DFT results

Compound, Space group, System, Method, Remark, Result
Ta2W3Mo2, Fmm2, "Nb_W center (next to 4 Mo and 4 W), dopant: Nb, 16.7%", DFT (r2SCAN), -, electronic density of states near the Fermi level (within about 0.4 eV) 0.533 states/eV per atom
RuCuAl4, R-3m, -, DFT (PBEsol), -, electronic density of states near the Fermi level (within about 0.4 eV) 0.403 states/eV per atom
Ga2AsI, Cm, -, PBEsol+D3(BJ), -, electronic density of states near the Fermi level (within about 0.4 eV) 0.180 states/eV per atom
Zr2Ga, I4/mcm, -, DFT (r2SCAN), -, electronic density of states near the Fermi level (within about 0.4 eV) 0.923 states/eV per atom
CoIrNi2Si8, C2/m, -, DFT-LDA, -, electronic density of states near the Fermi level (within about 0.4 eV) 0.209 states/eV per atom; enthalpy of mixing ΔH_mix from the R-3m end members CoNiSi4 and IrNiSi4 1.407 meV per atom
orthorhombic platinum monogermanide, -, -, WC, -, electronic density of states near the Fermi level (within about 0.4 eV) 0.271 states/eV per atom
NbSiC2, P63mc, "neutral V_Nb center, 32 atoms/cell", optB88-vdW, -, electronic density of states near the Fermi level (within about 0.4 eV) 0.299 states/eV per atom
zirconium trialuminide (ZrAl3), C2/m, "neutral V_Al center (site 2 of 3), 32 atoms/cell", LAK, -, electronic density of states near the Fermi level (within about 0.4 eV) 0.284 states/eV per atom
Si2CGe, Pmm2, "Sb_Si center (next to 2 Ge and 2 Si), 1/16 substitution", PBE+rVV10L, -, electronic density of states near the Fermi level (within about 0.4 eV) 0.153 states/eV per atom
ordered Sn0.3Ge0.7, Cm, -, DFT-LDA, -, electronic density of states near the Fermi level (within about 0.4 eV) 0.115 states/eV per atom
NbW3S8, Pmm2, "neutral V_W center (site 2 of 3), 24 atoms/cell", DFT (r2SCAN), -, electronic density of states near the Fermi level (within about 0.4 eV) 0.220 states/eV per atom
HfW2TiSi4, Pm, "As substituting for Si (site 1 of 8), 1 in 16", DFT (r2SCAN), -, electronic density of states near the Fermi level (within about 0.4 eV) 0.487 states/eV per atom
Sn2MgO3, Cmme, -, rev-vdW-DF2, -, electronic density of states near the Fermi level (within about 0.4 eV) 0.049 states/eV per atom
ZrTi2PtSi4, Pm, -, DFT (PBEsol), -, electronic density of states near the Fermi level (within about 0.4 eV) 0.584 states/eV per atom
hexagonal lutetium disilicide, -, "neutral V_Lu center, 36 atoms/cell", PBE+D3, -, electronic density of states near the Fermi level (within about 0.4 eV) 0.468 states/eV per atom
ordered Hf0.5Ti0.5Ga2, I-4m2, "Hg_Ga center (next to 6 Ga, 2 Hf and 4 Ti), 1/16 substitution", r2SCAN+SOC, -, electronic density of states near the Fermi level (within about 0.4 eV) 0.335 states/eV per atom
4H-elemental silver, -, "Au_Ag center (site 2 of 2), dopant: Au, 6.25%", DFT (PBEsol), doubtful, electronic density of states near the Fermi level (within about 0.4 eV) 0.280 states/eV per atom
Y3TiO6, P-62m, -, DFT (r2SCAN), -, electronic density of states near the Fermi level (within about 0.4 eV) 0.335 states/eV per atom; spin polarisation of the electronic states near the Fermi level 66.29 %; largest single-site spin moment (m_max) 0.664 μB
ordered Ge0.5Si2Sn0.5C2, Cm, "neutral V_C center (site 2 of 4), 30 atoms/cell", GFN1-xTB (tight binding), -, electronic density of states near the Fermi level (within about 0.4 eV) 0.177 states/eV per atom
W2Nb2AsP3, Fmm2, "neutral W vacancy, 24-atom cell", DFT (PBEsol), -, electronic density of states near the Fermi level (within about 0.4 eV) 0.328 states/eV per atom
Hf2GaSb3, P-4m2, "Hg_Ga center, 1/4 substitution", DFT (PBE), -, electronic density of states near the Fermi level (within about 0.4 eV) 0.390 states/eV per atom
TaP, P-6m2, "Zr substituting for Ta, under -1.2% of biaxial strain in the (0001) plane, 1 in 18", WC, -, electronic density of states near the Fermi level (within about 0.4 eV) 0.231 states/eV per atom
Td-tungsten telluride, -, "I_Te center (site 1 of 4), dopant: I, 12.5%", DFT (PBE), -, electronic density of states near the Fermi level (within about 0.4 eV) 0.303 states/eV per atom
AlB2-type titanium diboride, P6/mmm, -, DFT (PBEsol), -, electronic density of states near the Fermi level (within about 0.4 eV) 0.125 states/eV per atom
ordered W0.25Mo0.75Co, P-6m2, "Pt_Co center (next to 6 Co, 3 Mo and 3 W), dopant: Pt, 25%", DFT (r2SCAN), doubtful, electronic density of states near the Fermi level (within about 0.4 eV) 1.012 states/eV per atom; cell spin magnetic moment 3.566 μB; largest single-site spin moment (m_max) 1.441 μB
D022 niobium trialuminide, -, -, DFT-LDA, -, electronic density of states near the Fermi level (within about 0.4 eV) 0.150 states/eV per atom
Hf2Au, I4/mmm, "neutral V_Hf center, 27-atom supercell at -0.75% (001) epitaxial strain", DFT (r2SCAN), -, electronic density of states near the Fermi level (within about 0.4 eV) 0.594 states/eV per atom
TiNbGe2Si2, C2, -, DFT (r2SCAN), -, electronic density of states near the Fermi level (within about 0.4 eV) 0.281 states/eV per atom
ordered Hf0.5Ti0.5Si2, C2/m, "Al_Si center (next to 3 Hf, 4 Si and 1 Ti), dopant: Al, 6.25%", DFT (PBE), -, electronic density of states near the Fermi level (within about 0.4 eV) 0.256 states/eV per atom
MoSiC2, P-4m2, "P_Mo center, 1/8 substitution", WC, -, electronic density of states near the Fermi level (within about 0.4 eV) 0.614 states/eV per atom
Mo6IrCu, P4/mmm, "W_Mo center (next to 4 Ir and 8 Mo), dopant: W, 16.7%", DFT (PBE), -, electronic density of states near the Fermi level (within about 0.4 eV) 0.833 states/eV per atom
alpha-titanium aluminum carbide 312, -, "B_C center, dopant: B, 8.33%", DFT (PBEsol), -, electronic density of states near the Fermi level (within about 0.4 eV) 0.348 states/eV per atom